Task: estimate the PET-OMat-S (machine-learned potential) result for the (311) surface of IrSn2 (Fm-3m) (3.8 Å film).
Answer: specific surface energy 0.96 J/m^2

Q: What does r²SCAN+rVV10 give for the (110) surface of MgTiCuIn (P4mm) (4.3 Å film)?
A: The specific surface energy is 1.29 J/m^2.

Task: estimate the MACE-MPA-0 (machine-learned potential) result for the (101) surface plane of Ti2Ge (I4/mcm) (d_slab = 11.7 Å).
Answer: specific surface energy 1.67 J/m^2

Q: What does HSE06 give for the (110) surface plane of NiAu4Ag (P4/mmm) (d_slab = 8.1 Å) (remark: doubtful: it includes the strain energy of another functional's geometry)?
A: The specific surface energy is 1.10 J/m^2.

Q: What does HSE06 give for the (100) surface plane of SrCuSF (P4/nmm) (d_slab = 13.6 Å)?
A: The specific surface energy is 0.64 J/m^2.

Q: What does SevenNet-l3i5 (machine-learned potential) give for the (010) surface of GaNbO4 (Pnc2) (9.3 Å film)?
A: The specific surface energy is 1.05 J/m^2.

Q: What does PET-OMat-S (machine-learned potential) give for the (001) surface plane of Ce2Ni2Sn (Immm) (d_slab = 7.7 Å)?
A: The specific surface energy is 0.88 J/m^2.

Task: estimate the vdW-DF3-opt2 result for the (110) surface plane of Ta2CN (Cmc21) (d_slab = 12.4 Å) (remark: doubtful: it includes the strain energy of another functional's geometry).
Answer: specific surface energy 3.13 J/m^2